Simulation summary

According to PBEsol, copper diffusion in bulk face-centered cubic gold (remark: the same calculation in r2SCAN missed its lab check) has an energy penalty for substitutional occupancy by Cu relative to its most stable state there of 0.00 eV and a ΔE(Cu_Au–V_Au) vs. the lowest-energy Cu configuration there of 0.60 eV.